DFT results

Compound  Space group  Method  Result
Rb2U2HfTe6  C2/m  r2SCAN+rVV10  Hf quadrupolar coupling constant CQ (absolute value) 399 MHz; highest pure quadrupole resonance frequency of hafnium 84.6 MHz
Cu2SrBaSe2F2  P4mm, tetragonal  r2SCAN  Sr quadrupolar coupling constant CQ (absolute value) 14.7 MHz; highest pure quadrupole resonance frequency of strontium 2.46 MHz; electric field gradient Vzz at Cu -0.73 ×10²¹ V/m²; copper electric field gradient (EFG) asymmetry parameter 0.27; Cu quadrupolar coupling constant CQ (absolute value) 3.88 MHz; highest pure quadrupole resonance frequency of copper 1.96 MHz